We ran ωB97M-V//r2SCAN+rVV10 on PH3 on OH/H-terminated AlN(10-10), one OH per top Al and one H per top N (not dissociated, surface concentration 1.08E14 cm-2) (remark: not checked against measurements; the surface is metastable, as it has a lower form) and found that its energy of adsorption, negative when adsorption is favorable is -0.33 eV.

We ran LAK on r2SCAN geometries on an O atom (bonded to 2 Ga and 1 Zn; 2.90 Å from the defect) at an O vacancy (charge 0; the missing O was bonded to 2 Ga and 1 Zn; nearest metals Ga at 1.3 Å, Ga at 1.5 Å, Zn at 3.1 Å, Ga at 3.9 Å and In at 3.9 Å) in low-density amorphous structure of InGaZnO4 at 5.24 grams per cubic centimetre (remark: such values missed their lab check; a learned potential made the glass) and found that its ¹⁷O quadrupolar coupling constant C_Q is 3.89 MHz.

When interstitial F in wurtzite BeO in P63mc (in the lowest form on its migration path) is calculated with PBEsol (remark: a rival form or path lies close; not checked against measurements), the relaxation volume (charge state +1, electron reservoir at the VBM) is 12.7 Å³ and the relaxation volume of the defect with charge +1, electron chemical potential at the CBM is 20.4 Å³.

We ran r2SCAN on N migration by the interstitial mechanism in HfB2 in P6/mmm (at the highest saddle for diffusion within the (001) plane, N next to 1 B) and found that its partial charge on nitrogen from Bader analysis is -1.88 e and its Bader atomic volume of nitrogen is 8.8 Å³.